DFT results

Compound  Space group  Functional  Result
In2PAs  P3m1  HSE06  calculated smallest direct gap 0.416 eV
tetragonal MnSrSbF  P4/nmm  TPSS  largest spin moment on one atom 3.642 μB